Calculated properties

formula & symmetry & case & functional & CBM depth below vacuum [eV] \\
\hline
chalcopyrite CuAlS2 & I-42d, tetragonal & (101)-oriented surface, terminated by Cu over S and Cu, from the bulk band edges & HSE06 & 2.98 \\
Ag2PbO2 & C2/c, monoclinic & (31-2)-oriented surface, terminated by a half-occupied layer of Ag over O, from the bulk band edges & r²SCAN & 3.56 \\
AsS2 & P21, monoclinic & (11-1)-oriented surface, terminated by S over AsS and 2 S, from the bulk band edges & HSE06 & 4.01 \\
GaAl3N4 & P-43m & (210) surface, ending in half a plane of Al over half a plane of N, Al (out of GaAl) and 2 N, from the bulk band edges & HSE06 & 0.81 \\
double perovskite La2MgIrO6 & - & (11-3)-oriented surface, terminated by O over 3 O, from the bulk band edges & r²SCAN & 4.17 \\
NaSc(HPO4)2 & Cc, monoclinic & (010)-oriented surface, terminated by HO over 2 O, O, H, a half-occupied layer of P, PO, O and HO, from the bulk band edges & r²SCAN & 2.20 \\
Ti2Pt2GaBi & I-42d, tetragonal & (101)-oriented surface, terminated by Pt over TiBi, from the bulk band edges & HSE06 & 3.43 \\
Na2CrO4 & Cmcm, orthorhombic & (010)-oriented surface, terminated by a half-occupied layer of O over Na, from the bulk band edges & HSE06 & 3.85 \\